{"formula": "TaCo3", "sg": "I4/mmm, #139", "xc": "HSE06 hybrid DFT", "density of states N(E) averaged over approximately EF ± 0.2 eV [states/eV per atom]": 0.305, "spin polarization near EF [%]": -33.12, "maximum spin magnetic moment on a single atom [Bohr magnetons]": 1.739}
{"formula": "Ag7In6(10-11)", "sg": "R-3m, #166", "case": "14.4 Å film", "xc": "HSE06 hybrid DFT", "density of states N(E) averaged over approximately EF ± 0.2 eV [states/eV per atom]": 0.238}
{"formula": "Ti4Al", "sg": "Imma", "case": "(100) surface, 8.8 Å film", "xc": "r2SCAN meta-GGA", "density of states N(E) averaged over approximately EF ± 0.2 eV [states/eV per atom]": 1.553}
{"formula": "BaSrRhGe(11-20)", "sg": "R3m, #160", "case": "6.5 Å film", "xc": "r2SCAN+SOC", "density of states N(E) averaged over approximately EF ± 0.2 eV [states/eV per atom]": 0.771}
{"formula": "LaCu2", "case": "slab cut parallel to the (110) plane, about 13 Å thick, with Au for the outermost Cu", "xc": "BEEF-vdW", "density of states N(E) averaged over approximately EF ± 0.2 eV [states/eV per atom]": 0.709}
{"formula": "CrNi4", "sg": "I4/m", "case": "(110) surface, 7.8 Å film", "xc": "HLE17", "density of states N(E) averaged over approximately EF ± 0.2 eV [states/eV per atom]": 1.456}
{"formula": "Ca4Zn3In", "sg": "I4/mmm, #139", "xc": "DFT-LDA", "density of states N(E) averaged over approximately EF ± 0.2 eV [states/eV per atom]": 0.587}
{"formula": "Zr3Ti3SiAs2", "sg": "P-62m", "case": "(10-10) surface, 12.0 Å film", "xc": "HSE06 hybrid DFT", "density of states N(E) averaged over approximately EF ± 0.2 eV [states/eV per atom]": 0.610}